DFT results

orthorhombic Cr<sub>2</sub>MoO<sub>9</sub> (Cmmm) by DFT (PBE) -> volumetric mass density 3.491 g/cm3, mean nearest-neighbour (NN) spacing 1.819 Å, cell parameter a 7.014 Å, cell parameter along the b axis 12.60 Å, c-axis lattice parameter 3.702 Å, ⟨d<sub>NN</sub>⟩ (Cr site, 6-fold coordination) 1.819 Å